First-principles data

HSE06-D3(BJ)//r2SCAN+rVV10 predicts that the reaction O-H* + Si2H6 → O-SiH3* + SiH4 on a-HfO$_2$ with an OH site density of 6.7 sites/nm² (1.19 nm² periodic slab model) (remark: not checked against measurements; one patch of a glass that a learned potential made) has a reaction energy to the adsorbed products, relative to the separated reactants of -1.60 eV, a ΔE$_{rxn}$ (separated reactants → separated products) of -1.06 eV and an energy of desorption of the volatile product of 0.54 eV.
r2SCAN+rVV10 gives the reaction C2H5S* → C2H5* + S* at a full inhibitor layer of diethyl disulfide (bound by Et2S2 → 2 C2H5S*; 2.5 per nm²) on clean (0001) facet of Ru (1.57 nm² periodic slab model) (remark: this method missed its lab check on layers' densities and losses; the products may lie far above their lowest places) a reaction energy excluding product desorption of 0.09 eV.
HSE06-D3(BJ)//r2SCAN+rVV10 gives the reaction O-H* + Ru(tmm)(CO)3 → O-Ru(CO)3(tmm·H)* (Ru(tmm)(CO)3 = tricarbonyl(trimethylenemethane)ruthenium) at a full inhibitor layer of (dimethylamino)trimethylsilane (bound by SiMe3(NMe2) + H* → SiC3H9* + C2H7N; 2.5 per nm²) on α-cristobalite SiO2(101) with 4.9 single silanols per nm² (1.63 nm² cell) (remark: not checked against measurements) a reaction energy to the adsorbed products, relative to the separated reactants of 0.99 eV.
optB88-vdW//r2SCAN+rVV10 predicts that the reaction 2 PC4H10O3* → PC4H10O2* + PC4H9O3* + HO* at a full inhibitor layer of butylphosphonic acid (bound by BuPO3H2 → PC4H10O3* + ½ H2; 5.6 per nm²) on bare TiN(100) slab (1.78 nm² periodic slab model) (remark: r2SCAN+rVV10 missed its lab check on layers' densities and losses; other bonds change too; the products may lie far above their lowest places) has a reaction energy excluding product desorption of 2.51 eV.
r2SCAN+rVV10 gives the reaction Hf(NMe2)4 → C8H23HfN4* + H* (by C-H scission; Hf(NMe2)4 = tetrakis(dimethylamido)hafnium) at a full inhibitor layer of phenol (bound by phenol → C6H5O* + ½ H2; 2.7 per nm²) on clean (110) facet of W (1.48 nm² periodic slab model) (remark: not checked against measurements; a product has no bond to the surface, and might desorb) a reaction energy to the adsorbed products, relative to the separated reactants of -0.24 eV.
r2SCAN+rVV10 gives the reaction N-H* + Ru(PhEt)(Et-chd) → N-Ru(PhEt)(Et-chd·H)* (Ru(PhEt)(Et-chd) = (1-ethyl-1,4-cyclohexadiene)(ethylbenzene)ruthenium) on non-crystalline Si$_3$N$_4$ with areal densities of 4.3 F and 4.3 NH per square nanometre (1.16 nm² periodic slab model) (remark: not checked against measurements; its edge-sharing tetrahedra may be unusually reactive; one patch of a glass that a learned potential made; the path runs on past a lower product; the slab has a lower form) a reaction energy to the adsorbed products, relative to the separated reactants of 0.30 eV.
optB88-vdW//r2SCAN+rVV10 gives the reaction Ru(PhEt)(Et-chd) → Ru(Et-chd)* + PhEt* (Ru(PhEt)(Et-chd) = (1-ethyl-1,4-cyclohexadiene)(ethylbenzene)ruthenium) at a full inhibitor layer of aniline (bound by aniline → C6H6N* + ½ H2; 5.4 per nm²) on clean (111) facet of Cu (1.48 nm² periodic slab model) (remark: not checked against measurements; a surface atom is drawn up, over an unknown barrier) a reaction energy to the adsorbed products, relative to the separated reactants of 1.16 eV.
r2SCAN+rVV10 gives the reaction RuCp2 → C10H9Ru* + H* (by C-H scission, with the H going to the surface's O; RuCp2 = bis(cyclopentadienyl)ruthenium) on O-precovered Mo(110) (θ = 0.5 ML, threefold hollows, 2×1 structure) (1.12 nm² periodic slab model) (remark: not checked against measurements) a reaction energy to the adsorbed products, relative to the separated reactants of -0.62 eV.
r2SCAN+rVV10 predicts that the reaction O-H* + HfCp(NMe2)3 → O-Hf(C5H5)(NMe2)2* + HNMe2 (HfCp(NMe2)3 = (cyclopentadienyl)tris(dimethylamido)hafnium) on (OH + H)/Si(100)-(2×1) (1 OH and 1 H per dimer, all OH on the same side of the row) (1.18 nm² periodic slab model) (remark: not checked against measurements) has a reaction energy to the adsorbed products, relative to the separated reactants of -1.85 eV, a ΔE$_{rxn}$ (separated reactants → separated products) of -1.31 eV, a reaction energy between isolated reactants and isolated products, surface annealed of -1.58 eV and an energy of desorption of the volatile product of 0.53 eV.
RPBE//r2SCAN+rVV10 predicts that the reaction Hf(NEtMe)4 → Hf(NEtMe)3* + NEtMe* (Hf(NEtMe)4 = tetrakis(ethylmethylamido)hafnium) on clean (0001) facet of Co (1.47 nm² periodic slab model) (remark: not checked against measurements) has a reaction energy before product desorption, relative to the separated reactants, with the surface annealed of 0.56 eV.
rev-vdW-DF2//r2SCAN+rVV10 predicts that the reaction O-H* + Hf(NMe2)4 → O-Hf(NMe2)3* + HNMe2 (Hf(NMe2)4 = tetrakis(dimethylamido)hafnium) at a full inhibitor layer of butylphosphonic acid (bound by BuPO3H2 + OH* → PC4H10O3* + H2O; 3.4 per nm²), less one molecule per cell, on model native oxide of Mo: a-MoO$_3$, 4.1 OH nm⁻² (1.46 nm² periodic slab model) (remark: not checked against measurements; a structure isn't fully relaxed; its electronic state is in doubt; one patch of a glass that a learned potential made; the reference layer relaxed to a lower form) has a reaction energy to the adsorbed products, relative to the separated reactants of -1.55 eV.
optB88-vdW//r2SCAN+rVV10 gives the reaction [C6H6N]* + WOCl4 → Cl* + [C6H6N]WOCl3 at a full inhibitor layer of aniline (bound by aniline + OH* → C6H6N* + H2O; 4.5 per nm²), less one molecule per cell, on a-Al$_2$O$_3$ with an OH site density of 7.2 sites/nm² (1.11 nm² periodic slab model) (remark: not checked against measurements; one patch of a glass that a learned potential made; the slab has a lower form) a ΔE$_{rxn}$ (separated reactants → separated products) of -0.23 eV.
optB88-vdW//r2SCAN+rVV10 gives the reaction [C4H9S]* + MoO2Cl2 → Cl* + [C4H9S]MoO2Cl at a full inhibitor layer of butanethiol (bound by BuSH + OH* → C4H9S* + H2O; 5.8 per nm²) on hydroxyl-covered hexagonal La$_2$O$_3$(0001) (OH coverage 10.0 nm⁻²) (1.20 nm² periodic slab model) (remark: not checked against measurements; in the adsorbed product the ligand only bridges to the surface; other bonds change too; the slab has a lower form; the surface has many forms, and lower ones may exist) a reaction energy to the adsorbed products, relative to the separated reactants of 0.69 eV.
HSE06-D3(BJ)//r2SCAN+rVV10 predicts that the reaction PH2(tBu) → PH(tBu)* + H* (PH2(tBu) = (tert-butyl)phosphine) on Ge(100)-2×1:H, with a single H on every dimer atom (1.28 nm² periodic slab model) (remark: not checked against measurements) has a reaction energy to the adsorbed products, relative to the separated reactants of -0.51 eV.